cubic Si in Ia-3, 4 GPa / GFN1-xTB (tight binding) (remark: without LO-TO splitting) / maximum zone-center phonon frequency (no LO-TO splitting): 437 cm^-1 [lab value: Si (Fd-3m) at ambient pressure: highest zone-centre phonon = 520 cm⁻¹ (Raman scattering)]
monoclinic Al₃BNP₃ in Cm, 4 GPa / r2SCAN / softest optical mode frequency at q = 0 (negative if unstable): 113.6 cm^-1
orthorhombic Cu₂S₃Si in Cmc2₁, (010) biaxial strain, ε = +2.25% / PET-OMat-S (machine-learned potential) / mean atomic volume: 18.3 Å³/atom
SrY3Zn2 in P4/mmm, on the lattice of SrCa3Zn2 / PBEsol / electronic density of states near the Fermi level (within about 0.2 eV): 1.465 states/eV per atom / orientationally averaged unscreened plasma frequency: 2.695 eV / bare in-plane plasma frequency ω_p,ab: 3.075 eV / direction-averaged ρλ: 16.90 10⁻¹⁶ Ω m² / ab-plane ρ × λ: 13.06 10⁻¹⁶ Ω m² / bulk resistivity × MFP, c direction: 41.03 10⁻¹⁶ Ω m²
CdZnGeSe4 in I-4, -2.4% uniaxial strain along [100] / HSE06 / calculated band gap: 1.82 eV
half-Heusler AsIrZr / r2SCAN / enthalpy of formation: -1.09 eV/atom
orthorhombic Ag₂In in Cmcm / PBEsol / electronic density of states near the Fermi level (within about 0.4 eV): 0.284 states/eV per atom
CuCrO2 in Cmcm, at 6 GPa / TASK / magnetization M: 0.00 μB per atom